## gaseous MnS, name: manganese monosulfide
ωB97X-D3(BJ) results
internuclear separation R(Mn–S): 2.042 angstrom